Computed values

DFT-HSE06 predicts that ZrNbNO₃ [P2₁, monoclinic] has a calculated direct band gap of 3.887 eV.